compound & space group & system & theory & remark & result \\
\hline
GaAl2N3 & Imm2, No. 44 & at 12 GPa & BEEF-vdW & - & volume per atom 10.4 Å^3/atom \\
ordered AlAs0.2Sb0.8 & R3m, No. 160 & +3% uniaxial strain along [1-100] & GGA-PBEsol & without LO-TO splitting & highest phonon wavenumber at q = 0 (without LO–TO splitting) 350 cm⁻¹ \\
ordered Al1.5Ga0.5NAs & Cmm2, No. 35 & - & vdW-DF-cx & - & density of states N(E) averaged over approximately E_F ± 0.4 eV 0.166 states/eV per atom \\
AlSiP & P3m1, No. 156 & -1.5% biaxial strain in the (0001) plane & r²SCAN & - & out-of-plane strain ε_⊥ for the (0001) orientation 0.701 % \\
TiNb2N3 & Cm, No. 8 & - & r²SCAN & - & volume per atom 10.5 Å^3/atom \\
Ni3SeO5 & R3, No. 146 & - & r2SCAN+rVV10 & doubtful: the run may have ended in a false, metastable or unconverged electronic or spin state & magnetic moment per atom 0.22 μB/atom \\
NiSiS3 & C2/m, No. 12 & - & rVV10 & - & formation enthalpy -0.62 eV/atom \\
Hf2AlSi2 & Immm, No. 71 & +1.6% biaxial strain in the (010) plane & HSE & - & calculated energy gap 0.00 eV \\
In4PSb3 & R3m & -4.5% biaxial strain in the (0001) plane & r²SCAN & - & density of states N(E) averaged over approximately E_F ± 0.2 eV 0.033 states/eV per atom; E_strained − E_unstrained 44.29 meV per atom; average in-plane normal stress (+ tensile, − compressive) -5.098 GPa \\
Cs2AuI & R3m, No. 160 & - & PET-MAD-S 1.6 (machine-learned potential) & - & formation enthalpy -1.08 eV/atom \\
W3Nb & Pmm2 & - & SevenNet-0 (machine-learned potential) & - & modulus of rigidity (Hill average) 74.58 GPa; Hill Young's modulus E_H 206.0 GPa; isotropic Poisson ratio (VRH) 0.381; speed of sound (longitudinal, polycrystalline) 4.934 km/s; isotropic aggregate V_S 2.163 km/s; elastic Debye temperature θ_D 284.0 K \\
Fe2Co3Si & P-3m1 & - & GGA-PBEsol & - & second-order elastic constant C13 133.4 GPa; second-order elastic constant C33 400.9 GPa; second-order elastic constant C44 80.47 GPa; highest spin magnetic moment among all atomic sites 2.718 μ_B; isotropic Poisson ratio (VRH) 0.315; speed of sound (longitudinal, polycrystalline) 6.484 km/s \\